DFT results

Crystal	Symmetry	System	Theory	Remark	Result
α-AlF3(01-12), six-coordinated site	-	reaction Al(C2H5)* + F* + Zn(C2H5)2(g) → Al(C2H5)2* + ZnF(C2H5)(g) at a top Al atom (originally bonded to 6 F), surface area of 1.92 nm² per cell	RPBE//r²SCAN+rVV10	not checked against measurements; a state may be metastable	reaction energy of ligand uptake 2.28 eV
zinc blende AlP	F-43m	Pt replacing Al	r²SCAN with HSE06 band edges	spin-orbit coupling matters here, and is left out; less sure for a partly filled d or f shell	E(+/0) - E_VBM 0.87 eV; E_CBM - E(+/0) 1.42 eV; E(0/-) - E_VBM 1.31 eV; E_CBM - E(0/-) 0.97 eV
α-cristobalite SiO2(101) with 4.9 single silanols per nm²	-	reaction O-Mn(EtCp)* + H2O + H2O → O-Mn(OH)* + EtCpH + H2O (co-reactant's ligand exchange; following O-H* + Mn(EtCp)2 → O-Mn(EtCp)* + EtCpH; the grafted Mn is bonded to one O and one OH of the surface), 1.63 nm² cell	rev-vdW-DF2//r²SCAN+rVV10	not checked against measurements	joint adsorption energy of the two molecules in the pre-reaction state, bound if negative -1.56 eV; ΔE_rxn from the separated reactants to the separated products 0.18 eV; reaction energy from separated reactants to adsorbed products, before desorption -1.52 eV; energy required to desorb both gaseous products 1.70 eV
H:Si0.5Ge0.5(100)-2×1 with both atoms of every dimer singly H-terminated	-	band of the antisymmetric N-C stretch of CH3 bonded to N (3 modes per cell) at the reacting site after the step Si-H* + Hf(NMe2)4 → Si-Hf(NMe2)3* + HNMe2, in-plane cell area of 1.2 nm²	r²SCAN+rVV10	one random arrangement of the alloy; the product may have lower forms	min. harmonic freq. in the band 1175 1/cm; max. harmonic freq. in the band 1191 1/cm
the aqueous reaction H2O2 + H6O5Si3 (SMILES O[Si]1(O)O[SiH2]O[SiH2]O1) → Si(OH)2(OOH)(OSiH2OSiH2OH)	-	undissociated molecules at 1 mol/L in pure water, no explicit solvent	PBE0-D3(BJ)/SMD//B3LYP-D4	checked against only a few measurements	ΔG_rxn at 25 °C 36.0 kJ/mol
freestanding anatase (I41/amd) TiO2 (101) slab with 6 cation layers	-	1 La (on Ti) + 1 H (interstitial) per 39 Å² 2×1 cell, clean faces, dopants in the first cation layer	one-shot HSE06 on r²SCAN+rVV10 orbitals and geometries	the same calculation in r2SCAN+rVV10 missed its lab check	dopant segregation energy (mid-film reference, negative when segregation is favored) -1.422 eV per La
the gas-phase ligand exchange TaCl5 + Ga(CH3)3 → Ta(CH3)Cl4 + Ga(CH3)2Cl	-	-	PBE0-D3(BJ)//ωB97X-D3(BJ)	not checked against measurements	298 K reaction enthalpy -21.3 kJ/mol
clean monoclinic HfO2(001) slab	-	intact adsorbed SiCl4, surface coverage 0.95 nm⁻²	r²SCAN on r²SCAN+rVV10 geometries	the surface is metastable, as it has a lower form; at best metastable, as a reacted form is lower	ΔE_vac (adsorbate-covered minus adsorbate-free surface) 1.23 eV
a shorted capacitor of polar (Pca21) Hf0.5Zr0.5O2 (001) between Ti-ended TiB2(0001) electrodes	-	8 cation planes thick, ordered alloy, AlB2-type TiB2 strained to fit the film, abrupt single-domain model, polarization counted from cubic fluorite, polarized from bottom to top, with one O moved from the film's outermost layer into the electrode at the top interface, one per 79 Å², neutral cell, planes counted from the interface that the polarization points away from	r²SCAN+rVV10	not checked against measurements	defect-induced band shift in cation layer 1 with respect to the Fermi level 0.02 eV; defect-induced band shift in cation layer 2 with respect to the Fermi level 0.05 eV; defect-induced band shift in cation layer 3 with respect to the Fermi level 0.07 eV; defect-induced band shift in cation layer 4 with respect to the Fermi level 0.10 eV; defect-induced band shift in cation layer 5 with respect to the Fermi level 0.13 eV; defect-induced band shift in cation layer 6 with respect to the Fermi level 0.22 eV
additional indium atom in the amorphous Ta3N5 matrix	-	average of the lowest-energy sites of the cells	DD-PBE0 on r²SCAN geometries	not checked against measurements; a learned potential made the glass; charge or spin leaves the guest in some cells; a charge between them is left out, as it didn't stay on the guest	E(3+/+) - E_VBM 1.54 eV
MoO2Br2 adsorbed on the silicon-terminated (112) face of tetragonal MoSi2 already covered with 7.3 hydrogen atoms per square nanometer	-	in-plane cell area 1.24 nm²	r²SCAN+rVV10//rev-vdW-DF2	the same calculation in rev-vdW-DF2 missed its lab check on clean surfaces; the surface itself rearranges; the layer rearranges into a higher form than its reference, and a lower one may exist	adsorption energy E_ads (negative = bound) -3.40 eV
additional indium atom in the amorphous W39Si23N38 matrix	-	starting positions at the largest voids, after relaxation, mean over sites	PBEsol on r²SCAN geometries	the same calculation in r2SCAN missed its lab check; a learned potential made the glass; other atoms move most in some hops; single hops understate the barrier to diffusion	lowest barrier for a single hop 2.55 eV; transition-state solution energy for the easiest hop, relative to bulk indium 3.05 eV
bare Cu(111)	-	C atom (in C6H14N; bonded to 3 H and C; one of 4 alike) of the adsorbed product of the step SiH3(NiPr2) → SiH3* + NiPr2*, coverage 1.14 per nm²	r²SCAN ΔSCF on r²SCAN+rVV10 geometries	not checked against measurements; the product may have lower forms	C 1s CLS (reference: C bonded to 3 H and C in SiH3(NiPr2) gas, adsorbate-free surface WF added) -1.18 eV; carbon 1s binding energy shift excluding final-state relaxation (measured from C with 3 H and one C as bonded neighbours in SiH3(NiPr2) vapour, aligned to the vacuum level by adding the adsorbate-free work function) 0.85 eV; final-state part of ΔBE(C 1s) vs. C bonded to 3 H and C in SiH3(NiPr2)(g) (work function Φ of the adsorbate-free surface added) -2.03 eV
amorphous In-Zn-O with In:Zn = 2:1	-	In atom (bonded to 6 O at 2.15 to 2.22 Å), undefected host, quenched structure no. 4	LAK on r²SCAN geometries	such values missed their lab check, which had only other elements; a learned potential made the glass	¹¹⁵In quadrupole coupling C_Q (eQV_zz/h) -111 MHz
S at the (20-21)[1-210] symmetric tilt grain boundary in hcp Ru	-	one solute atom per 0.72 nm²	r2SCAN meta-GGA	this method missed its lab check	E_seg at the most favorable segregation site, relative to a substitutional site in bulk Ru (negative if bound) -1.59 eV
clean Si(001)-2×1	-	band of the Si-H stretch of SiH bonded to three Si (one mode per cell) at the reacting site after the step SiH3Cl(g) → SiH2Cl* + H* (at neighbouring atoms of two dimers in one row (bare Si and bare Ge)), 2.4 nm² cell	DFT (PBEsol)	the product may have lower forms	harmonic vibrational frequency 2085 1/cm